Computed values

fluorinated m-ZrO2(-111), F areal density 18.0 × 10¹⁴ cm⁻², reaction Zr(C2H5)2* + F* + C2H6(g) → Zr(C2H5)3* + HF(g) at a top Zr atom (originally bonded to 6 F; already out on the surface, 6.4 Å from its lattice site), rebuilt surface structure, A_cell = 1.33 nm² by ωB97M-V//r2SCAN+rVV10 (remark: not checked against measurements; the last uptake includes an O atom's return to its site; the surface has many rebuilt forms, and lower ones may exist; the surface is metastable, as it has a lower form) → reaction energy of the ligand's uptake 2.58 eV
α-AlF3(01-12) at its sixfold site, reaction AlBr2* + F* + HBr(g) → AlBr3* + HF(g) at a top Al atom (originally bonded to 6 F), 1.92 nm² cell by rev-vdW-DF2//r2SCAN+rVV10 (remark: not checked against measurements; a state may be metastable) → reaction energy of the ligand's uptake 1.68 eV